compound, space group, theory, remark, result
Sr2IrPdGa4, "Amm2, no. 38", DFT-r2SCAN, "metallic, and in good metals electrons carry most of the heat", K/G 2.23; longitudinal wave velocity 3.68 km s⁻¹; transverse sound velocity 1.95 km s⁻¹; average speed of sound 2.18 km s⁻¹; Debye temp. 233 K; lower limit of lattice thermal conductivity 0.54 W/(m·K)
CuGeF5, "Immm, no. 71", DFT-HSE06, -, computed smallest direct gap 1.56 eV; bandgap calculated with spin–orbit coupling (SOC) 1.51 eV; computed SOC-corrected minimum direct gap 1.53 eV
PtAlSe4, "P2/m, no. 10", r2SCAN+rVV10, -, density of electronic states at ε_F 0.17 per eV per atom
Na4PaPu3S8, "R-3m, no. 166", DFT-r2SCAN, -, first-neighbor distance r(Pa–S) 2.76 angstrom; first-neighbor distance r(Pu–S) 2.82 angstrom; first-neighbor distance r(Na–S) 2.93 angstrom
AgCuF4, "C2/c, no. 15", DFT-r2SCAN, -, K/G 3.15; longitudinal wave velocity 3.99 km s⁻¹; transverse sound velocity 1.88 km s⁻¹; average speed of sound 2.12 km s⁻¹; Debye temp. 271 K; lower limit of lattice thermal conductivity 0.80 W/(m·K)
Tl2PbHfSe4, "C2/c, no. 15", r2SCAN+rVV10, -, electric field gradient (EFG) V_zz at thallium nuclei 5.70 ×10²¹ V/m²; asymmetry parameter η of the Tl EFG tensor 0.97; electric field gradient (EFG) V_zz at lead nuclei 3.50 ×10²¹ V/m²; asymmetry parameter η of the Pb EFG tensor 0.78; electric field gradient (EFG) V_zz at hafnium nuclei 1.48 ×10²¹ V/m²; asymmetry parameter η of the Hf EFG tensor 0.97
AgCrSe2, P-3m1, DFT-r2SCAN, -, electric field gradient (EFG) V_zz at silver nuclei -2.56 ×10²¹ V/m²; asymmetry parameter η of the Ag EFG tensor 0.00; electric field gradient (EFG) V_zz at chromium nuclei 0.98 ×10²¹ V/m²; asymmetry parameter η of the Cr EFG tensor 0.00; modulus of the chromium nuclear quadrupole coupling e²Qq/h 3.55 MHz; highest Cr NQR frequency 1.77 MHz
Cd2SeS, P-4m2, r2SCAN+rVV10, -, bulk modulus B 58 GPa
C14H12CuN8S2, "C2/c, no. 15", r2SCAN+rVV10, -, band gap pressure coefficient -55.6 meV/GPa; computed change in band gap per unit volumetric strain 0.85 eV; computed hydrostatic deformation potential of the lowest direct gap (dE/d ln V) 0.90 eV; hydrostatic bulk modulus 15.4 GPa
Sr18Ni13O42, "P1, no. 1", r2SCAN+U, -, ρ 5.40 g cm⁻³
2-MnP4, -, DFT-r2SCAN, -, hole effective mass at 19° from [1−11] 0.98 m0; hole effective mass at 15° from [110] 1.8 m0; hole effective mass at 19° from [1−1−1] 2.3 m0
CoCr3(PO4)4, "Pm, no. 6", r2SCAN+U, -, depth of the other spin channel's band edge below the valence band maximum 0.89 eV; energy of the other spin channel's band edge above the conduction band minimum 2.83 eV